Calculated properties

r2SCAN predicts that the ordered Ba0.75Sr0.05Ca0.2(100) surface (space group P4/mmm) (top layer 10 Ba, then Ba5SrCa4 and, on the other side, top layer Ba5SrCa4, then 10 Ba) has a γ_avg of 0.32 J m⁻² and a half the trace of the mean surface stress tensor (tensile positive) of 0.2 N/m.
r2SCAN gives the (001) surface of Ba2GaSn3 (space group Cm) (ending in Sn over Ba and, on the other side, ending in Ga over Ba) a γ_avg of 0.47 J m⁻² and a half the trace of the mean surface stress tensor (tensile positive) of 0.8 N/m.